Co₄Mn₂PbSn (P4/mmm, no. 123)
functional: PET-OMat-S (machine-learned potential)
mean atomic volume: 13.8 A^3/atom

GeS₄Sn (I4̄, no. 82)
functional: HSE06
mean atomic volume: 26.9 A^3/atom

HfS₆TiW (P312, no. 149)
functional: LDA
remark: doubtful
mean atomic volume: 18.5 A^3/atom

Yb5Si3 (P63/mcm)
functional: PBEsol
mean atomic volume: 24.0 A^3/atom